DFT results

- lead hafnium titanium oxide (Pb₂HfTiO₆) [Cm], neutral O monovacancy (VO) (site 2 of 4), 30-atom cell, from the pure elements: MACE-MPA-0 (machine-learned potential) formation energy 5.14 eV
- CaZnSbH [R3̄m]: HISS+SOC calculated band gap 1.16 eV
- ilmenite-type CuVO₃ [R3̄], Fe atom occupying a vanadium lattice site (Fe_{V}), 1 in 8: r2SCAN+rVV10 calculated widest gap near the Fermi level 0.254 eV, calculated gap between filled and empty levels 0.000 eV
- La-Pd-In-Al compound La₂Pd₄InAl [P3̄m1], (101̄0) facet, 11.7 Å film: WC (remark: doubtful: it includes the strain energy of another functional's geometry) surface energy 1.52 J/m²
- Ag2HgSnSe4 [Pmn21], Bi substituting for Ag, 1 in 8: evGW0@r2SCAN calculated widest gap near the Fermi level 0.757 eV, calculated gap between filled and empty levels 0.757 eV
- Pt-Pd-Ag-Al compound PtPdAgAl [P4mm], neutral Pd-on-Ag antisite (PdAg), 32-atom cell, from the pure elements: DFT-PBEsol formation energy 0.06 eV
- rock-salt KBr, (0 0 1) facet, 19.7 Å film: WC ionization potential 6.01 eV [experimental value: KBr (Fm-3m): ionisation energy = 8.37 eV (photoelectric threshold)]
- Ti-Ta-Ru compound Ti₃TaRu₂ [P4/mmm], neutral Ti monovacancy (VTi) (8-fold site), 24-atom cell, from the pure elements: DFT-HSE06 (remark: doubtful: it includes the strain energy of another functional's geometry) formation energy 4.63 eV